Calculated properties

DFT-PBEsol gives the Ba-Mg-Co-Pt compound Ba₂Mg₄CoPt in C2/m (periodic 2/2 multilayer) an average distance from Pt to its 6 nearest neighbors of 2.769 Å and an average distance from Co to its 6 nearest neighbors of 2.723 Å.